Calculated properties

Crystal	System	Method	Remark	Result
antiparallel bilayer of WSe2 in AbA BaB stacking	stacking sequence read from the bottom up, capital letters denote anions	HSE06 on r²SCAN+rVV10 geometries	not checked against measurements	E_v(Γ) vs. top-surface vacuum level -5.413 eV; share of the VBM partial charge density in layer 1 from the bottom 50 %; share of the VBM partial charge density in layer 2 from the bottom 50 %; E_CBM(0.53 Γ→K) − E_vac (top side) -3.485 eV; fraction of the CBM state localized on layer 1 from the bottom 50 %; fraction of the CBM state localized on layer 2 from the bottom 50 %
6-layer WS₂ with AbA BcB CaC AbA BcB CaC stacking	stacking sequence read from the bottom up, capital letters denote anions	LDA	not checked against measurements	valence band maximum with respect to the top-surface vacuum level -5.395 eV; conduction band edge with respect to the vacuum level above the slab -4.585 eV
3R-stacked bilayer MoS₂ (AbA BcB)	stacking sequence read from the bottom up, capital letters denote anions	optB86b-vdW	not checked against measurements	valence band maximum with respect to the top-surface vacuum level -5.710 eV; conduction band edge with respect to the vacuum level above the slab -4.413 eV
0°-aligned BN/BN bilayer (bottom layer Ab, top layer Bc)	ε_xx = ε_yy = +1%, atomic planes listed from the bottom, A/B/C for anions and a/b/c for cations	rev-vdW-DF2 with spin-orbit coupling	not checked against measurements	E_VBM(K) − E_vac (top side) -5.934 eV; share of the VBM partial charge density in layer 1 from the bottom 100 %; share of the VBM partial charge density in layer 2 from the bottom 0.00 %; CB edge position (M point) vs. top vacuum level -1.541 eV; fraction of the CBM state localized on layer 1 from the bottom 36 %; fraction of the CBM state localized on layer 2 from the bottom 64 %